DFT results

At the LAK on r2SCAN geometries level, an In atom (bonded to 5 O at 2.06 to 2.30 Å) in InGaZnO4 in a low-density amorphous state at 4.75 g/cm³ (defect-free, quenched sample 6) (remark: such values missed their lab check, which had only other elements; a learned potential made the glass) shows a ¹¹⁵In NQCC (C_Q) of -148 MHz.